First-principles data

Compound & Symmetry & Functional & Result \\
\hline
ZrTa5C2 & P-6m2 & DFT (r2SCAN) & average volume per atom 16 A^3/atom \\
Be$_{19}$N$_{12}$S & P6$_3$/mmc, no. 194 & DFT (r2SCAN) & ρ$_{calc}$ 2.67 g/cm³; energy relative to competing phases 195 meV/atom; cohesion energy 5.17 eV atom⁻¹ \\
SnV2O6 & P321 & DFT (r2SCAN) & bulk elastic modulus 215 GPa \\
Ru$_2$IrO$_5$ & C2/c, no. 15 & DFT (r2SCAN) & ρ$_{calc}$ 9.16 g/cm³; energy relative to competing phases 163 meV/atom; cohesion energy 5.16 eV atom⁻¹; DOS(E$_F$) 0.48 per eV per atom \\